## reaction Ir(MeCp)(chd)* → Ir(cyclo[C(CH2)CHCHCHCH])(chd)* + H* on Ir(111) precovered with 7.4 O per nm², 1.61 nm² cell, chd: 1,3-cyclohexadiene
rev-vdW-DF2 results
remark: this method missed its lab check on clean surfaces' barriers; the barrier may be too high, as the path starts above the reactants' lowest state
transition-state energy relative to that on the clean surface, both referenced to the gas phase: 0.62 eV

## polar orthorhombic ZrO₂ containing Ge on 12.5% of the cation sites in a planar arrangement, adjacent cation planes normal to the a axis being filled in turn, stress-free, Zr28Ge4O64 cell, single domain, axis 1 the long one and 3 along the polarization as counted from fluorite
DFT-LDA results
remark: not checked against measurements
C44: 85 GPa
C55: 74 GPa
C66: 114 GPa

## the reaction Al(N(CH3)2)2* + CoCl2* → Al(N(CH3)2)2Cl* + CoCl* on Al/Co-terminated CoAl(110)
rev-vdW-DF2 results
remark: this method missed its lab check; a lower minimum lies just before the saddle
activation barrier from reactants adsorbed at infinite separation: 0.50 eV

## the gas-phase dissociation Ge(OH)3 → Ge(OH)2 + OH
B2GP-PLYP-D3(BJ)//ωB97X-D3(BJ) results
remark: not checked against measurements
dissociation energy at 0 K: 2.07 eV

## otherwise H-covered Si(001)-2×1, reaction SiHCl3(g) → SiCl3* + H* (dissociative adsorption) at the two atoms of one dimer (bare Si and bare Si), 2.36 nm² cell
transition-state theory on RPBE//r2SCAN+rVV10 results
remark: r2SCAN+rVV10 missed its lab check on barriers
log10 of the reaction rate per free site in s⁻¹ from the gas at 1 Torr and 400 °C: -4.3
log10 of the reaction rate per free site in s⁻¹ from the gas at 1 Torr and 600 °C: -3.0
log10 of the reaction rate per free site in s⁻¹ from the gas at 1 Torr and 800 °C: -2.1
log10 of the reaction rate per free site in s⁻¹ from the gas at 1 Torr and 1000 °C: -1.5

## Langmuir–Hinshelwood reaction between C₆H₆* and O* giving cyclo[CCHCHCHCHCH]* and OH* on Ru(10-11)
rev-vdW-DF2 results
remark: this method missed its lab check
activation barrier from reactants adsorbed at infinite separation: 1.51 eV

## gas-phase silylation reaction SiH₂Cl₂ + SiHCl₃ → SiHCl₂SiCl₃ + H₂
transition-state theory with Eckart tunneling on PW6B95-D3(BJ)//ωB97X-D3(BJ) results
remark: not checked against measurements
log₁₀[k∞(100 °C)/(cm³ molec⁻¹ s⁻¹)]: -51.0
log₁₀[k∞(200 °C)/(cm³ molec⁻¹ s⁻¹)]: -43.3
log₁₀[k∞(300 °C)/(cm³ molec⁻¹ s⁻¹)]: -38.2
log₁₀[k∞(400 °C)/(cm³ molec⁻¹ s⁻¹)]: -34.6

## wurtzite AlN with Sc on 41.7% of the cation sites, (0001) film at -1% biaxial strain, one quasi-random Al28Sc20N48 cell
r2SCAN+rVV10 results
Q_Bader(Al), mean: 2.49 e
Q_Bader(Sc), mean: 1.87 e
Q_Bader(N), mean: -2.24 e

## Ti in place of one Mo atom 4.6 Å below the Mo(100) surface
RPBE on rescaled rev-vdW-DF2 geometries results
remark: the same calculation in rev-vdW-DF2 missed its lab check on pure metals
substitutional formation energy E_form (Ti supplied by solid titanium, Mo removed to solid molybdenum): -0.51 eV

## gas-phase reaction [LuI3]2 → 2 LuI3
PBE0-D3(BJ) results
remark: not checked against measurements
dissociation enthalpy at 298 K: 203.8 kJ/mol
reaction entropy at 298 K and 1 bar: 183 J/(mol K)

## decomposition of surface-bound Al(CH₃)Cl₂ to surface-bound Al(CH₃)Cl and chlorine adatom on Co(0001)
optB88-vdW//rev-vdW-DF2 results
remark: the same calculation in rev-vdW-DF2 missed its lab check; an earlier saddle may be higher; a reactant or product has no intact minimum; further bonds break past the saddle
apparent activation barrier, referenced to the gas-phase reactant: -1.76 eV

## diamond-cubic Ge in Fd-3m, Se migration by the vacancy mechanism, path: the lowest for long-range travel, on Ge's site, paired with a vacancy of Ge, charge -2
r2SCAN meta-GGA results
remark: this method missed its lab check
lowest principal value of the elastic dipole difference, saddle point minus orientation-averaged ground state (positive = expansive): -5.2 eV
second-largest eigenvalue of the migration dipole tensor P_sad − ⟨Pgs⟩, ground state averaged over its orientations, positive sign for dilation: -0.4 eV
highest principal value of the activation elastic dipole tensor (saddle point minus orientation-averaged ground state, positive for expansion): 1.8 eV

## low-density non-crystalline InGaZnO₄ (mass density 4.75 g/cm³), Zn atom (bonded to 4 O; 2.73 Å from the defect) at interstitial H (charge -1; as a hydroxyl; nearest metals Ga at 2.5 Å, Zn at 2.7 Å, In at 2.8 Å, In at 3.1 Å and In at 3.1 Å)
r2SCAN meta-GGA results
remark: not checked against measurements; a learned potential made the glass; metals trap two of the electrons, and in HSE06 such forms are almost never as stable as charge +1; includes a lasting rearrangement of the glass; without the cell's charged background, about 0.2 eV higher per unit of positive charge; with the core hole its sign may differ
initial-state Zn 1s core-level binding energy shift relative to the Zn average in the defect-free film: 0.17 eV
initial-state ΔBE(Zn 1s) vs. the same atom without the defect: 0.53 eV

## HCO adsorbed on Rh(111) precovered with 6.0 CO per nm², 1.01 nm² cell
r2SCAN+rVV10//rev-vdW-DF2 results
remark: the same calculation in rev-vdW-DF2 missed its lab check on clean surfaces; the slab's lower magnetic state isn't used
E_form (ref. CH₄(g), H₂O(g), H₂(g)): 1.27 eV

## gas-phase reaction cyclo[C(CCH2)CHCHCHCH] → cyclo[C(CCH)CHCHCHCH] + H
ωB97M(2)//PBE0-D3(BJ) results
molar reaction enthalpy at 298 K: 341.9 kJ/mol

## a-SiO₂ (4.1 OH/nm²), etch step (*O)3SiCl + HCl(g) + H2O(g) → (*O)2SiCl2 + *OH + H2O(g) (HCl breaking the Si-O back bond, with H2O as the proton's relay), at the Si that starts bonded to O at 1.60, O at 1.62, O at 1.64 and Cl at 2.04 Å, whose 1.64 Å bond breaks, 1.45 nm² cell
transition-state theory on HSE06-D3(BJ)//r2SCAN+rVV10 with a ωB97M-V cluster correction results
remark: r2SCAN+rVV10 missed its lab check on barriers; one patch of a glass that a learned potential made; one site of one small amorphous model; the reference surface relaxed to a lower form; the surface is metastable, as it has a lower form
log10 of the elementary-step rate constant in s⁻¹ from the adsorbed state at T = 25 °C: -8.7
log10 of the elementary-step rate constant in s⁻¹ from the adsorbed state at T = 250 °C: -0.1
log10 of the elementary-step rate constant in s⁻¹ from the adsorbed state at T = 600 °C: 4.5